Within r2SCAN, a Ga atom (bonded to 4 O; 3.82 Å from the defect) at an O vacancy (charge +2; the missing O was bonded to 1 In, 1 Ga and 1 Zn; nearest metals Zn at 2.3 Å, Zn at 2.8 Å, Ga at 3.0 Å, Ga at 3.0 Å and In at 3.2 Å) in amorphous InGaZnO4 (cooled at 3 K/ps) (remark: not checked against measurements; a learned potential made the glass; without the cell's charged background, about 0.2 eV higher per unit of positive charge; with the core hole its sign may differ) is found to have an initial-state Ga 1s binding-energy shift (relative to its element's mean in the defect-free film) of -0.08 eV and an initial-state Ga 1s binding-energy shift (relative to the same atom without the defect) of -0.05 eV.

A Ga atom (bonded to 4 O; to 5 O without the defect; 2.18 Å from the defect) at an O vacancy (charge 0; the missing O was bonded to 3 Ga; nearest metals Ga at 1.5 Å, Ga at 1.6 Å, Ga at 2.2 Å, Ga at 3.4 Å and Ga at 3.7 Å) in gallium zinc oxide (amorphous, 5 Ga per 1 Zn) was studied in r2SCAN (remark: not checked against measurements; a learned potential made the glass; with the core hole its sign may differ), where its initial-state Ga 1s binding-energy shift (relative to its element's mean in the defect-free film) equals 0.44 eV and its initial-state Ga 1s binding-energy shift (relative to the same atom without the defect) equals -0.08 eV.

A Ga atom (bonded to 4 O; 3.39 Å from the defect) at an O vacancy (charge +2; the missing O was bonded to 2 In and 1 Ga; nearest metals In at 2.4 Å, In at 2.5 Å, Ga at 3.0 Å, In at 3.2 Å and Ga at 3.4 Å) in indium gallium oxide (amorphous, 3 In per 1 Ga) was studied in r2SCAN (remark: not checked against measurements; a learned potential made the glass; without the cell's charged background, about 0.2 eV higher per unit of positive charge; with the core hole its sign may differ), where its initial-state Ga 1s binding-energy shift (relative to its element's mean in the defect-free film) equals 0.22 eV and its initial-state Ga 1s binding-energy shift (relative to the same atom without the defect) equals 0.14 eV.

Within r2SCAN, a Ga atom (bonded to 4 O; 3.07 Å from the defect) at an O vacancy holding two H (charge +2; as one H on metal and a hydroxyl; the missing O was bonded to 3 Ga; nearest metals Ga at 1.6 Å, Ga at 2.0 Å, Ga at 2.7 Å, Ga at 3.4 Å and Ga at 3.4 Å) in gallium zinc oxide (amorphous, 2 Ga per 1 Zn) (remark: not checked against measurements; a learned potential made the glass; includes a lasting rearrangement of the glass; without the cell's charged background, about 0.2 eV higher per unit of positive charge; with the core hole its sign may differ) is found to have an initial-state Ga 1s binding-energy shift (relative to its element's mean in the defect-free film) of -0.12 eV and an initial-state Ga 1s binding-energy shift (relative to the same atom without the defect) of -0.11 eV.